Computed values

According to PBE0-D3(BJ), the gas-phase reaction Hf(iPr)4 → HfH(iPr)3 + propene has a magnitude of the imaginary frequency at the transition state of 96 1/cm, a breaking C-H bond length in the transition state of 2.002 Å, a breaking Hf-C bond length in the transition state of 2.577 Å and a r‡(Hf···H), forming of 1.871 Å.
At the PBE0-D3(BJ) level, the gas-phase reaction Be(OEt)2 → Be(OH)(OEt) + C2H4 shows a magnitude of the imaginary frequency at the transition state of 1972 1/cm, a breaking C-H bond length in the transition state of 1.404 Å, a breaking O-C bond length in the transition state of 1.858 Å and a r‡(O···H), forming of 1.251 Å.
At the PBE0-D3(BJ) level, the gas-phase reaction MoBr5 + NH3 → MoBr4(NH2) + HBr shows a magnitude of the imaginary frequency at the transition state of 297 1/cm, a breaking N-H bond length in the transition state of 1.211 Å, a breaking Mo-Br bond length in the transition state of 3.792 Å, a r‡(Br···H), forming of 1.748 Å and a r‡(Mo···N), forming of 2.057 Å.
According to PBE0-D3(BJ), the gas-phase reaction SiMe3(nPr) → SiHMe3 + propene has a magnitude of the imaginary frequency at the transition state of 650 1/cm, a breaking C-H bond length in the transition state of 1.731 Å, a breaking Si-C bond length in the transition state of 2.305 Å and a r‡(Si···H), forming of 1.628 Å.
At the PBE0-D3(BJ) level, the gas-phase reaction Zn(NEt2)2 + H2S → Zn(NEt2)(SH) + HNEt2 shows a magnitude of the imaginary frequency at the transition state of 126 1/cm, a breaking S-H bond length in the transition state of 1.434 Å, a breaking Zn-N bond length in the transition state of 1.880 Å, a r‡(N···H), forming of 1.726 Å and a r‡(Zn···S), forming of 2.840 Å.
At the PBE0-D3(BJ) level, the gas-phase reaction Co(acac)3 + NH3 → Co(NH2)(acac)2 + Hacac (acac: acetylacetonato) shows a magnitude of the imaginary frequency at the transition state of 302 1/cm, a breaking N-H bond length in the transition state of 1.652 Å, a breaking Co-O bond length in the transition state of 2.018 Å, a r‡(O···H), forming of 1.045 Å and a r‡(Co···N), forming of 1.870 Å.
At the PBE0-D3(BJ) level, the gas-phase reaction SiH2Br2 + H2O → SiH2Br(OH) + HBr shows a magnitude of the imaginary frequency at the transition state of 162 1/cm, a breaking O-H bond length in the transition state of 1.075 Å, a breaking Si-Br bond length in the transition state of 2.787 Å, a r‡(Br···H), forming of 1.867 Å and a r‡(Si···O), forming of 1.774 Å.
According to PBE0-D3(BJ), the gas-phase reaction GeMe4 + NH3 → GeMe3(NH2) + CH4 has a magnitude of the imaginary frequency at the transition state of 570 1/cm, a breaking N-H bond length in the transition state of 1.098 Å, a breaking Ge-C bond length in the transition state of 2.586 Å, a r‡(C···H), forming of 1.696 Å and a r‡(Ge···N), forming of 2.038 Å.
According to PBE0-D3(BJ), the gas-phase reaction CH3CH2NHCH3 → CH3NH2 + C2H4 has an absolute value of the TS imaginary frequency of 1033 1/cm, a C-H bond length in the transition state (breaking bond) of 1.738 Å, a C-N bond length in the transition state (breaking bond) of 1.557 Å and a d(N–H) at the transition state for the incipient bond of 1.138 Å.
According to PBE0-D3(BJ), the gas-phase reaction TiH4 + NH3 → TiH3(NH2) + H2 has a magnitude of the imaginary frequency at the transition state of 1272 1/cm, a breaking N-H bond length in the transition state of 1.310 Å, a breaking Ti-H bond length in the transition state of 1.833 Å, a forming H-H bond length in the transition state of 1.080 Å and a r‡(Ti···N), forming of 2.011 Å.
At the PBE0-D3(BJ) level, the gas-phase reaction cyclo[C(CH3)(SiCl3)CHCHCHCH] → cyclo[C(CH2)CHCHCHCH] + SiHCl3 shows an absolute value of the TS imaginary frequency of 464 1/cm, a C-H bond length in the transition state (breaking bond) of 1.672 Å, a Si-C bond length in the transition state (breaking bond) of 2.411 Å and a d(Si–H) at the transition state for the incipient bond of 1.538 Å.
At the PBE0-D3(BJ) level, the gas-phase reaction PdCp(allyl) + H2 → PdCpH + propene shows a magnitude of the imaginary frequency at the transition state of 925 1/cm, a breaking H-H bond length in the transition state of 1.514 Å, a breaking Pd-C bond length in the transition state of 2.158 Å, a r‡(C···H), forming of 1.788 Å and a r‡(Pd···H), forming of 1.566 Å.
According to PBE0-D3(BJ), the gas-phase reaction SiF3(OEt) → SiF3(OH) + C2H4 has a magnitude of the imaginary frequency at the transition state of 1520 1/cm, a breaking C-H bond length in the transition state of 1.277 Å, a breaking O-C bond length in the transition state of 2.082 Å and a r‡(O···H), forming of 1.427 Å.
At the PBE0-D3(BJ) level, the gas-phase reaction ZrH4 + H2O → ZrH3(OH) + H2 shows a magnitude of the imaginary frequency at the transition state of 1008 1/cm, a breaking O-H bond length in the transition state of 1.160 Å, a breaking Zr-H bond length in the transition state of 1.983 Å, a forming H-H bond length in the transition state of 1.115 Å and a r‡(Zr···O), forming of 2.152 Å.
At the PBE0-D3(BJ) level, the gas-phase reaction AlH2(CH3CH(CH3)O) → AlH3 + CH3C(CH3)O shows an absolute value of the TS imaginary frequency of 265 1/cm, a C-H bond length in the transition state (breaking bond) of 2.132 Å, an Al-O bond length in the transition state (breaking bond) of 1.935 Å and a d(Al–H) at the transition state for the incipient bond of 1.648 Å.
At the PBE0-D3(BJ) level, the gas-phase reaction SiMe3(NHSiMe3) + NH3 → SiMe3(NH2) + SiMe3(NH2) shows a magnitude of the imaginary frequency at the transition state of 748 1/cm, a breaking N-H bond length in the transition state of 1.142 Å, a breaking Si-N bond length in the transition state of 2.193 Å, a r‡(N···H), forming of 1.472 Å and a r‡(Si···N), forming of 1.911 Å.
At the PBE0-D3(BJ) level, the gas-phase reaction SiPh(OMe)3 + NH3 → Si(NH2)(OMe)3 + C6H6 shows a magnitude of the imaginary frequency at the transition state of 1300 1/cm, a breaking N-H bond length in the transition state of 1.215 Å, a breaking Si-C bond length in the transition state of 2.343 Å, a r‡(C···H), forming of 1.468 Å and a r‡(Si···N), forming of 1.848 Å.
At the PBE0-D3(BJ) level, the gas-phase reaction Pt(CH2CHCH2)2 → PtH(CH2CHCH2) + CH2CCH2 (remark: a bond opens before this saddle, over an unknown barrier) shows an absolute value of the TS imaginary frequency of 443 1/cm, a C-H bond length in the transition state (breaking bond) of 1.50 Å, a Pt-C bond length in the transition state (breaking bond) of 3.276 Å and a d(Pt–H) at the transition state for the incipient bond of 1.621 Å.
At the PBE0-D3(BJ) level, the gas-phase reaction Ga(OEt)3 → GaH(OEt)2 + MeCHO shows a magnitude of the imaginary frequency at the transition state of 556 1/cm, a breaking C-H bond length in the transition state of 1.703 Å, a breaking Ga-O bond length in the transition state of 2.016 Å and a r‡(Ga···H), forming of 1.658 Å.
According to PBE0-D3(BJ), the gas-phase reaction SiH3OCH(CH3)2 → SiHOCH(CH3)2 + H2 has an absolute value of the TS imaginary frequency of 1217 1/cm, a shortest Si-H distance in the transition state (breaking bond) of 1.515 Å, a longest Si-H distance in the transition state (breaking bond) of 1.691 Å and a forming H–H bond length in the transition state of 1.202 Å.
According to PBE0-D3(BJ), the gas-phase reaction Ti(nPr)(NMe2)3 → TiH(NMe2)3 + propene has a magnitude of the imaginary frequency at the transition state of 122 1/cm, a breaking C-H bond length in the transition state of 2.016 Å, a breaking Ti-C bond length in the transition state of 2.507 Å and a r‡(Ti···H), forming of 1.733 Å.
At the PBE0-D3(BJ) level, the gas-phase reaction MoCpMe(CO)3 + NH3 → MoCp(NH2)(CO)3 + CH4 shows a magnitude of the imaginary frequency at the transition state of 1486 1/cm, a breaking N-H bond length in the transition state of 1.364 Å, a breaking Mo-C bond length in the transition state of 2.369 Å, a r‡(C···H), forming of 1.370 Å and a r‡(Mo···N), forming of 2.162 Å.
At the PBE0-D3(BJ) level, the gas-phase reaction In(OMe)3 + H2S → In(OMe)2(SH) + MeOH shows a magnitude of the imaginary frequency at the transition state of 131 1/cm, a breaking S-H bond length in the transition state of 1.425 Å, a breaking In-O bond length in the transition state of 2.056 Å, a r‡(O···H), forming of 1.611 Å and a r‡(In···S), forming of 2.691 Å.
According to PBE0-D3(BJ), the gas-phase reaction Ge(nPr)Cl3 → GeHCl3 + propene has a magnitude of the imaginary frequency at the transition state of 752 1/cm, a breaking C-H bond length in the transition state of 1.850 Å, a breaking Ge-C bond length in the transition state of 2.040 Å and a r‡(Ge···H), forming of 1.625 Å.